First-principles data

TiNBr on CdPSe3 / r2SCAN+rVV10 with HSE06 band edges (remark: this method failed a lab check: barrier for holes) / valence band offset of CdPSe3 with respect to TiNBr 0.706 eV
InGaAs (In fraction 0.1875)/InAlP (In fraction 0.25) heterojunction, (001) orientation, at the in-plane lattice constant of GaAs / HSE06+SOC / conduction band offset of In0.25Al0.75P with respect to In0.1875Ga0.8125As 0.111 eV / valence band offset of In0.1875Ga0.8125As with respect to In0.25Al0.75P 0.904 eV / calculated energy gap of In0.1875Ga0.8125As 1.03 eV / calculated energy gap of In0.25Al0.75P 2.05 eV
B4C in P21/m / HSE06 / calculated direct band gap 4.12 eV; vs lab value: B4C (rhombohedral, R-3m): band gap = 2.1 eV (298 K, listed as direct)
NiSi2 on Si(111) / r2SCAN with HSE06 band edges / barrier height ΦBn 0.608 eV / barrier height ΦBp 0.511 eV; vs lab value: NiSi2 on Si: Schottky barrier for electrons = 0.65 eV (film, (111) face, type-A epitaxial NiSi2, current-voltage), Schottky barrier for holes = 0.45 eV (single crystal, film, (100) face, p-type, epitaxial (100), 7-fold {111}A interface)
Cr(110)/orthorhombic perovskite-structured NaTaO3(001) interface / r2SCAN+rVV10 (remark: this method failed a lab check: a work of adhesion's change between two substrates) / work of separation W_sep 1.88 J/m^2 / Wad (capped at 2γ_metal) 1.88 J/m^2 / contact angle (CA) 114 degrees
Fm-3m KF(100) on Immm CsO(011) / r2SCAN+rVV10 / work of separation W_sep 0.183 J/m^2 / shortest distance across the interface 3.25 Å / interface dipole barrier 0.335 eV
Ti5Si3/ZnS(001) Schottky junction / r2SCAN with HSE06 band edges (remark: this method failed a lab check: a barrier's change between two contacts on one III–V crystal; this method failed a lab check: a barrier's change between two nitrides or other such compounds on Si or Ge) / barrier height ΦBn 1.22 eV / barrier height ΦBp 2.14 eV
GaInN2 in Pna21, carriers: electrons / HSE06 / HSE06 electron effective mass along the lightest direction 0.14 m0 / largest principal electron effective mass (HSE06) 0.16 m0 / assured HSE06 electron DOS effective mass 0.14 m0 / HSE06 Fermi surface complexity factor for electrons 0.9 / assured n-type complexity factor calculated with the HSE06 hybrid functional 0.9 / minimum same-k energy spacing from the lowest conduction band to the next near the conduction band minimum in HSE06 2.84 eV
NaCl(100) [Fm-3m]/IrP3(100) [Im-3] heterostructure / r2SCAN+rVV10 with HSE06 band edges / valence band offset of NaCl with respect to IrP3 -2.71 eV / conduction band offset of NaCl with respect to IrP3 3.28 eV
film of PtSr on ZrO2 / r2SCAN with HSE06 band edges (remark: a learned potential made the glass; doubtful) / barrier height ΦBp 4.33 eV
MgO(100) [Fm-3m] covered by Cd(0001) [P63/mmc] / r2SCAN+rVV10 (remark: this method failed a lab check: work of separation) / work of separation W_sep 0.509 J/m^2
amorphous SiO2/HfO2 interface modified by an oxide layer of 75 at.% V and 25 at.% La on a cation basis / r2SCAN (remark: a learned potential made the glass) / ΔVT -0.343 V / increase in stack thickness 3.46 Å / relative energy per cation (crystalline oxide = 0) -0.419 eV